Relaxed structures from a DFT study of Hf on Si's site next to a vacancy of Si in SiO2 (P3221)

They can include metastable forms and reference structures, such as a clean host or a free molecule. Learned potentials proposed many of the starting structures, and made any amorphous part.

A periodic cell (HfO96Si46), relaxed in HSE06:
143
Lattice="-12.4556 4.3147 0 -2.4911 -12.9442 0 7.4733 4.3147 10.9336" pbc="T T T"
Si -6.13 -1.987 0.016
Si -6.184 -10.678 0.053
Si -8.728 2.221 0.078
Si -3.497 -6.277 0.219
O -12.214 -6.234 0.608
O -7.218 -6.129 0.656
O -9.765 -1.798 0.724
O -7.291 2.519 0.731
O -4.777 -10.385 0.783
O -4.753 -1.644 0.764
O -12.254 2.523 0.755
O -9.706 -6.923 1.039
O -12.238 -2.643 1.022
O -2.304 -2.426 1.033
O -2.276 -11.144 1.097
O -2.195 -5.977 1.137
O -7.229 -2.398 1.112
O -4.781 1.793 1.143
O -4.712 -6.782 1.163
O -9.797 1.807 1.237
Si -11.133 -6.641 1.727
Si -6.17 -6.559 1.804
Si -8.665 -2.261 1.808
Si -3.69 -2.219 1.822
Si -6.211 2.048 1.828
Si -3.676 -10.882 1.851
Si -11.211 2.179 1.915
Si -1.011 -6.68 2.041
O -9.027 -3.705 2.415
O -1.616 -8.132 2.466
O -11.602 -7.971 2.508
O -6.663 -7.926 2.505
O -4.239 -3.582 2.489
O -6.739 0.68 2.491
O -1.662 0.673 2.517
O 0.587 -3.463 2.742
O -10.981 -5.453 2.791
O -6.125 -5.374 2.897
O -6.056 3.197 2.943
O -3.53 -9.787 3.027
O -3.488 -1.153 3.012
O -8.603 -1.132 2.983
O 1.389 -0.986 3.007
O -0.477 -5.928 3.352
Si -9.994 -4.404 3.505
Si -7.531 -8.697 3.624
Si -5.194 -4.268 3.603
Si -7.631 -0.009 3.641
Si -2.563 -8.654 3.653
Si -2.48 -0.094 3.668
Si -10.039 4.379 3.678
O 0.732 -3.498 4.145
O -10.877 -3.276 4.187
O -3.42 -7.435 4.271
O -6.137 -3.186 4.337
O -8.572 1.094 4.357
O 1.525 1.196 4.38
O -8.424 -7.667 4.465
O -9.108 -5.148 4.617
O -1.402 -0.89 4.583
O -3.355 0.91 4.559
O -4.029 3.464 4.599
O -4.273 -4.984 4.711
O -0.572 -3.496 4.74
O -6.614 -0.645 4.712
O -9.121 3.634 4.767
O -1.679 -9.277 4.85
Hf 0.889 -5.973 4.884
Si -3.784 -6.349 5.404
Si -8.665 -6.431 5.462
Si -6.26 -2.031 5.464
Si -3.591 2.205 5.49
Si -8.646 2.266 5.471
Si 1.333 2.311 5.53
Si -1.017 -2.07 5.584
O 2.541 -5.729 6.072
O -7.208 2.506 6.144
O -4.835 -1.889 6.212
O -2.21 2.569 6.226
O -7.323 -6.048 6.251
O 2.727 2.571 6.272
O -4.913 -6.989 6.357
O -0.114 -6.679 6.35
O -2.565 -5.93 6.354
O -2.28 -2.549 6.453
O -7.434 -2.341 6.513
O 0.253 -1.634 6.453
O 2.744 -2.473 6.603
O 0.267 1.795 6.621
O -4.714 1.853 6.589
O -7.274 6.077 6.55
Si -6.198 -6.621 7.242
Si -8.877 -1.959 7.175
Si -1.386 -6.484 7.293
Si -3.679 -2.292 7.256
Si -6.146 2.083 7.284
Si -1.154 2.055 7.325
Si 3.823 2.079 7.342
Si 1.398 -2.228 7.442
O 3.124 -7.657 7.919
O -1.831 -7.861 7.999
O 0.882 -3.647 8.006
O -6.607 0.723 7.998
O -1.617 0.654 7.965
O -4.169 4.975 7.985
O -4.084 -3.626 8.06
O 3.369 0.722 8.088
O -5.907 -5.488 8.34
O -3.491 -1.102 8.323
O -1.059 -5.401 8.44
O 3.815 -5.172 8.364
O -6.067 3.244 8.403
O 4.015 3.252 8.423
O -1.062 3.166 8.486
O 1.646 -1.183 8.635
Si 2.412 -8.518 9.074
Si -5.069 -4.36 9.107
Si -0.088 -4.319 9.115
Si -2.583 -0.007 9.074
Si -7.559 0.066 9.126
Si -5.108 4.321 9.118
Si -0.163 4.322 9.15
Si 2.536 0.008 9.271
O -1.021 -3.167 9.732
O -3.507 1.128 9.737
O -6.094 -3.325 9.79
O -6.011 5.463 9.804
O 1.44 -7.541 9.907
O 1.543 1.091 9.935
O -1.138 5.333 9.944
O 4.206 -3.092 10.015
O -6.638 -0.8 10.12
O 5.931 3.71 10.117
O -1.691 -0.691 10.229
O -4.196 3.613 10.244
O 0.885 3.655 10.171
O -4.206 -5.057 10.277
O 0.805 -5.003 10.267
O 3.53 -0.597 10.391
Si -6.193 -2.135 10.878
Si -1.169 -2.063 10.891
Si -3.693 2.228 10.905
Si 6.28 2.329 10.886

A periodic cell (HfO96Si46), relaxed in DD-r2SCAN (41.7% exact exchange):
143
Lattice="-12.2604 4.2471 0 -2.4521 -12.7414 0 7.3562 4.2471 10.7833" pbc="T T T"
Si -6.085 -10.463 0.049
Si -8.598 2.224 0.066
Si -3.462 -6.138 0.209
O -11.993 -6.095 0.587
O -7.082 -6.018 0.607
O -4.664 -10.199 0.73
O -9.582 -1.786 0.667
O -4.642 -1.628 0.684
O -12.036 2.48 0.717
O -7.145 2.485 0.666
O -9.528 -6.818 1.034
O -2.204 -10.968 1.123
O -2.143 -5.861 1.079
O -12.017 -2.603 1.059
O -7.079 -2.352 1.128
O -2.238 -2.393 1.069
O -4.624 -6.677 1.179
O -9.611 1.792 1.25
O -4.671 1.79 1.165
Si -10.951 -6.555 1.707
Si -3.62 -10.725 1.822
Si -6.089 -6.477 1.774
Si -8.525 -2.248 1.776
Si -3.65 -2.208 1.788
Si -6.12 2 1.791
Si -11.033 2.131 1.892
Si -1.016 -6.572 2.02
O -8.888 -3.692 2.349
O -1.65 -8.006 2.414
O -11.464 -7.888 2.426
O -6.611 -7.845 2.424
O -4.224 -3.559 2.425
O -6.669 0.631 2.401
O -1.68 0.625 2.426
O 0.579 -3.441 2.696
O -10.799 -5.431 2.82
O -6.078 -5.334 2.894
O -6.018 3.107 2.938
O -3.511 -9.672 3.024
O -3.504 -1.156 2.983
O -8.513 -1.138 2.955
O 1.326 -1.002 3.008
O -0.551 -5.827 3.342
Si -9.848 -4.327 3.468
Si -7.481 -8.549 3.569
Si -2.576 -8.509 3.611
Si -5.168 -4.203 3.557
Si -2.492 -0.093 3.596
Si -7.555 0 3.574
Si -9.922 4.323 3.625
O 0.728 -3.471 4.076
O -10.736 -3.17 4.05
O -3.447 -7.3 4.194
O -6.095 -3.097 4.242
O -8.471 1.135 4.243
O -8.379 -7.478 4.328
O 1.456 1.228 4.274
O -3.336 0.952 4.444
O -1.427 -0.874 4.516
O -8.98 -4.978 4.634
O -4.035 3.479 4.596
O -4.264 -4.871 4.691
O -0.547 -3.451 4.67
O -6.556 -0.588 4.669
O -9.011 3.635 4.741
O -1.682 -9.077 4.814
Hf 0.862 -5.833 4.821
Si -3.708 -6.217 5.342
Si -8.514 -6.293 5.387
Si -6.168 -1.969 5.383
Si -3.539 2.207 5.414
Si -8.503 2.264 5.385
Si 1.316 2.309 5.448
Si -0.993 -2.033 5.498
O -9.715 -1.363 5.95
O -7.053 2.478 6.011
O -7.115 -5.996 6.081
O -4.725 -1.845 6.069
O -2.14 2.549 6.096
O 2.736 2.526 6.127
O -2.414 -5.81 6.164
O -0.02 -6.591 6.338
O 0.292 -1.592 6.314
O -4.723 -6.843 6.407
O -2.212 -2.524 6.394
O 2.748 -2.434 6.542
O -7.285 -2.295 6.469
O -4.602 1.818 6.543
O -7.09 6.011 6.529
O 0.299 1.784 6.566
Si -3.628 -2.286 7.142
Si -8.743 -1.94 7.075
Si -6.084 -6.537 7.168
Si -1.339 -6.4 7.185
Si -6.051 2.032 7.18
Si -1.138 2.013 7.218
Si 3.771 2.036 7.24
Si 1.383 -2.206 7.329
O -1.863 -7.763 7.831
O 3.039 -7.573 7.765
O 0.828 -3.619 7.839
O -1.648 0.615 7.8
O -6.552 0.675 7.843
O -4.134 4.854 7.849
O -4.081 -3.627 7.881
O 3.288 0.677 7.935
O -3.475 -1.139 8.245
O -5.914 -5.424 8.298
O 3.708 -5.128 8.295
O -6.012 3.154 8.322
O 3.895 3.178 8.347
O -1.084 -5.348 8.365
O -1.087 3.079 8.406
O 1.584 -1.193 8.54
Si 2.328 -8.375 8.947
Si -2.592 -0.004 8.937
Si -5.048 -4.278 8.981
Si -0.125 -4.238 8.978
Si -7.488 0.081 9.002
Si -5.069 4.251 8.998
Si -0.215 4.269 9.012
Si 2.447 0.024 9.13
O -1.037 -3.058 9.539
O -6.022 -3.191 9.621
O -3.511 1.139 9.564
O -5.96 5.412 9.636
O 1.376 -7.36 9.73
O 1.456 1.131 9.724
O 4.086 -2.973 9.819
O -1.181 5.306 9.755
O -6.574 -0.709 10.044
O 5.793 3.69 10.012
O -1.698 -0.626 10.11
O -4.172 3.588 10.145
O 0.824 3.664 10.063
O -4.183 -4.917 10.166
O 0.761 -4.859 10.155
O 3.413 -0.524 10.286
Si -6.092 -2.049 10.742
Si -1.155 -1.996 10.725
Si 6.172 2.313 10.741
Si -3.647 2.203 10.756
Si 1.311 2.327 10.778
